Calculated properties

N-covered W(110) surface (atomic N adlayer), cell cross-section 1.14 nm^2
functional: RPBE//rev-vdW-DF2
remark: the surface itself rearranges; a forced packing, past saturation
mean formation energy per adsorbate at 16.7 per nm², against N2(g): -0.45 eV

reaction Mo(C6H6)* → Mo* + C6H6* on Mo(110) precovered with 4.5 CN per nm², cell cross-section 1.12 nm^2
functional: r2SCAN+rVV10//rev-vdW-DF2
remark: the same calculation in rev-vdW-DF2 missed its lab check on clean surfaces' barriers; the layer rearranges into a higher form than its reference, and a lower one may exist; only an estimate, as no saddle converged
activation barrier relative to the adsorbed reactant: 2.66 eV
reverse barrier height, E_b,rev, from products at infinite separation on the surface: 2.28 eV

oxygen vacancy (V_O) close to the interface between amorphous Al2O3 and amorphous InGaZn4O7, 0.4 Å from interface 2 in a-Al2O3, coordinated by 2 Al and 1 In
functional: HSE06
remark: one site in one model
net magnetic moment (spin only) in charge state +2: 0.00 μ_B
shortest Al···Al separation across the vacancy, charge state +2: 4.57 Å

direct conversion of solid HfI4 into HfI4 vapor, C2/c chain phase, primitive cell of 4 formula units
functional: r2SCAN+rVV10//rev-vdW-DF2
remark: the same calculation in rev-vdW-DF2 missed its lab check on differences between like compounds
electronic sublimation energy (no vibrational corrections): 112.0 kJ mol⁻¹
latent heat of sublimation at 298 K: 107.1 kJ mol⁻¹

N-adsorbed Cu(110) (θ = 16.7 N/nm², initially adsorbate-free surface), 0.72 nm^2 surface supercell
functional: r2SCAN+rVV10
remark: a rebuilt layer, which a real surface needn't reach; the slab may be too thin
⟨q_Bader⟩ before modification, surface Cu sites taking up 2 added N: 0.00 e
mean QTAIM (Bader) atomic charge of surface Cu in the modified surface, 2 added N attached: 0.49 e
mean d(Cu–Cu) of intact back bonds, pre-modification, surface Cu receiving 2 added N: 2.513 Å
⟨d(Cu–Cu)⟩ of the intact back bonds after modification for surface Cu bonded to 2 of the added N atoms: 2.648 Å

bare Ru(0001), tetrakis(dimethylamido)hafnium adsorbed on a full inhibitor layer of hexamethyldisilazane (bound by SiMe3(NHSiMe3) → Si2C6H18N* + ½ H2; 1.9 per nm²), 1.57 nm² cell
functional: rev-vdW-DF2//r2SCAN+rVV10
remark: not checked against measurements
molecular ΔE_ads (negative for binding): -0.53 eV

HF2⁻ attack on Ge(SiH3)F2–H (molecular model of SiGe) in water with rupture of the Ge–H bond, microsolvated by 3 extra waters, 1 mol/L etchant, associative route
functional: ωB97M-V/SMD//B3LYP-D4
remark: this method missed its lab check; in ωB97M-V/SMD it lies below a neighboring minimum, so is no barrier from that side
TS2 free energy at 25 °C referenced to infinitely separated reactants (Ge-F bond forming, 2 H transfers): 53.8 kJ mol⁻¹

α-quartz SiO2 (P3_221), N on the O site adjacent to P on the Si site, minimum-energy configuration at every charge state
functional: HSE06
remark: the supercell may bias an open shell's anisotropy; not checked against measurements
thermodynamic transition level ε(+1/0) relative to the valence band maximum at a hydrostatic volumetric strain of -1.5%: 1.648 eV
thermodynamic transition level ε(+1/0) relative to the valence band maximum at a hydrostatic volumetric strain of +1.5%: 1.617 eV
defect level E(+1/0) − E_v, (001) biaxial strain of -2%: 1.681 eV
defect level E(+1/0) − E_v, (001) biaxial strain of +2%: 1.565 eV
ε(+1/0) − E_VBM for the lowest-energy orientation under [100] uniaxial stress at -1% strain: 1.650 eV
ε(+1/0) − E_VBM for the lowest-energy orientation under [100] uniaxial stress at +1% strain: 1.618 eV

gaseous LaCl2, name: lanthanum dichloride
functional: r2SCAN-D4//ωB97X-D3(BJ)
IP_vert: 6.04 eV

bare Ir(111), surface Ir atom (bonded to 9 Ir, and to W of the adsorbate; 0.1 Å above the adsorbate-free surface's top heavy atom) beside reacted WOCl4 (split into Cl3OW (on Ir) and Cl (on Ir)), coverage 0.98 per nm²
functional: RPBE ΔSCF on r2SCAN+rVV10 geometries
remark: its lab check passed, but had no case like this; other products may be lower
E_B(Ir 4f7/2) (E_F = 0, calibrated to one experimental line): 60.68 eV
iridium 4f7/2 core-electron binding energy shift (ΔCEBE) from the same level in the substrate: -0.13 eV

thermal ALD of CoAl on Al/Co-terminated CoAl(110) from Co(iPr-dad)2, then Al(CH3CH(CH2)CH3)3, doses: 10 Pa for 2 s then 100 Pa for 10 s, with 5 s purges, iPr-dad: 1,4-diisopropyl-1,4-diazabutadiene
functional: a mean-field microkinetic model on r2SCAN+rVV10//rev-vdW-DF2 (worse than guessing on published processes)
remark: this model missed its lab check; the model has no sink for the precursor's carbon, so any that stays limits growth; the slab's lower magnetic state isn't used; no growth of CoAl, with solid C favoured; that may be false, as this functional puts deposition too far uphill; not yet steady
net areal density of Al atoms added per cycle at 200 °C: 0.066 atoms/nm²
net areal density of Co atoms added per cycle at 200 °C: 0.00 atoms/nm²

bare NiAl(110), N atom (bonded to O, and to 2 Ni and Al of the surface) of intact adsorbed NO, coverage 1.08 per nm²
functional: r2SCAN+rVV10
nitrogen–oxygen bond length: 1.42 Å
r(N_ads–Ni_surf): 1.88 Å
r(N_ads–Al_surf): 1.93 Å
height above the topmost non-hydrogen atom of the adsorbate-free surface: 0.5 Å

TiAl2 (I41/amd)
functional: RPBE//rev-vdW-DF2
formation enthalpy: -0.42 eV/atom

gaseous Si(tBu)Cl3
functional: PBE0-D3(BJ)
permanent electric dipole moment: 2.29 D
energy of the highest occupied molecular orbital: -8.46 eV
computed energy difference between the LUMO and the HOMO: 8.13 eV
ZPE: 335.0 kJ mol⁻¹
standard-state entropy at 298 K: 422 J/(mol K)
harmonic frequency of the mode with the highest IR intensity: 597 cm⁻¹

phosphorus-doped 4H-SiC (P6_3mc) with [P_C] = 3.8×10²⁰ cm⁻³ (0.781% of that sublattice), periodic array of neutral dopants, site beside 4 Si (quasi-cubic), at the undoped r2SCAN lattice, site symmetry 3m
functional: r2SCAN
remark: not checked against measurements; another form is close in energy, and other methods may prefer it
lattice strain parallel to c on releasing the cell constraint: 0.160 %
lattice strain ε_⊥c for an unconstrained cell: 0.152 %
relative change in lattice parameter per unit dopant concentration: 4.08 Å³
computed E_g(strained) − E_g(unstrained) for the dopant-induced lattice strain alone: 0.000 eV

atomic H adsorbed on Ge(100)-(2×1), with one OH and one H on each dimer, and every OH on the same side of the row, adsorbate surface density 0.78 × 10¹⁸ m⁻²
functional: HSE06-D3//r2SCAN+rVV10
remark: not checked against measurements; at best metastable, as a reacted form is lower in r2SCAN+rVV10; a bond of the surface opens
adsorption energy, defined as E(adsorbate/surface) − E(surface) − E(free adsorbate): -1.40 eV
adsorption energy relative to ½ H2: 0.87 eV

Ta(CH3)3Cl2* + H* → Ta(CH3)2Cl2* + CH4* on Al-terminated Al3Ta(110)
functional: harmonic transition-state theory on rev-vdW-DF2
remark: this method missed its lab check on barriers
log10 of the backward rate constant in site⁻¹ s⁻¹ at 300 °C and unit coverages: -11.5

clean Si(001)-2×1, strained by +1.5% in its plane, reaction Al (adatom) + Si (top layer) → Al (top layer) + Si (adatom) (an adatom's exchange into the top layer), 2.44 nm² cell
functional: HSE06-D3(BJ)//r2SCAN+rVV10
remark: not checked against measurements; a bare dimer is flat rather than buckled in some state; on this stretched face a flat dimer may be lower
reaction energy (ΔE_rxn): 0.28 eV
best-site reaction energy to the product, among the sites sampled: 0.21 eV

native copper oxide modeled as Cu2O(100) with 5.6 bridging OH nm⁻², MoCl5 adsorbed on a full inhibitor layer of ethanol (bound by EtOH + OH* → C2H5O* + H2O; 5.6 per nm²), less one molecule per cell,, simulation cell cross-section 1.43 nm²
functional: HSE06-D3(BJ)//r2SCAN+rVV10
remark: not checked against measurements
molecular ΔE_ads (negative for binding): -1.79 eV

the gas-phase reaction SnBr4 + HF → SnFBr3 + HBr
functional: transition-state theory on PBE0-D3(BJ)
remark: not checked against measurements; the barrier from the reactants' complex may be much higher
log10 of the pseudo-first-order rate constant in s⁻¹ at 100 Pa of co-reactant and 200 °C: -4.5
log10 of the pseudo-first-order rate constant in s⁻¹ at 100 Pa of co-reactant and 300 °C: -3.1
log10 of the pseudo-first-order rate constant in s⁻¹ at 100 Pa of co-reactant and 400 °C: -2.1

InGaZnO4 in the amorphous state, O atom (bonded to 1 In and 3 Zn; 3.41 Å from the defect) at an O vacancy (charge 0; the missing O was bonded to 2 In, 1 Ga and 1 Zn; nearest metals In at 1.8 Å, Zn at 1.9 Å, Ga at 2.2 Å, In at 2.7 Å and Zn at 3.2 Å)
functional: LAK on r2SCAN geometries
remark: such values missed their lab check; a learned potential made the glass
C_Q (e²qQ/h) of ¹⁷O: 3.36 MHz

the gas-phase ion-pair formation e⁻ + MoOCl(OiPr) → MoOCl⁻ + OiPr⁺ (rearranged) + e⁻
functional: ωB97M-V//ωB97X-D3(BJ)
remark: not checked against measurements; a ground state's spin is unsure
minimum energy thermochemically required for the reaction at 0 K: 8.22 eV

gas-phase reaction GeCl4 + HF → GeFCl3 + HCl
functional: PBE0-D3(BJ)
imaginary frequency of the transition state (absolute value): 383 cm⁻¹
F···H separation in the TS structure for the bond undergoing scission: 1.100 Å
Ge···Cl separation in the TS structure for the bond undergoing scission: 2.502 Å
transition-state Cl-H bond length (bond being formed): 1.589 Å
transition-state Ge-F bond length (bond being formed): 1.963 Å

Hf0.5Zr0.5O2 in the tetragonal P42/nmc phase with 6.25% silicon substitution on the cation sublattice, polar-phase (001) in-plane lattice, ε_∥ = -2%, this phase in its lowest-energy epitaxial orientation, single quasirandom Hf15Zr15Si2O64 supercell
functional: r2SCAN+rVV10
remark: not checked against measurements; the tetragonal cell is distorted, and is tetragonal only on average
ε_∞ (mean): 4.77